We ran r2SCAN on B2 cobalt aluminide in Pm3̄m (under biaxial strain of +1% in the (111) plane) and found that its density of electronic states g(E) within roughly 0.2 eV on either side of the Fermi level is 0.415 states/eV per atom, its avg. Fermi velocity vF is 3.050 10⁵ m/s, its E(ε) − E(0) is 3.188 meV atom⁻¹ and its avg. in-plane stress (+ = tension) is 4.456 GPa.

We ran r2SCAN+rVV10 on cubic perovskite SrFeO3 in Pm-3m and found that its density of electronic states g(E) within roughly 0.2 eV on either side of the Fermi level is 0.167 states/eV per atom, its spin polarisation in the vicinity of the Fermi level is 13.70 % and its max. atomic spin moment ms is 3.353 μ_B. In the lab, it shows an ordered moment of 2.7 μB (cubic perovskite, for Fe, spiral order, near-stoichiometric oxygen).

We ran WC on InAuNi in Imma (+1% axial strain in the [010] direction) and found that its density of electronic states g(E) within roughly 0.2 eV on either side of the Fermi level is 0.455 states/eV per atom.

We ran MS1 on HfNb₃CN₃ in P4mm and found that its density of electronic states g(E) within roughly 0.2 eV on either side of the Fermi level is 0.409 states/eV per atom.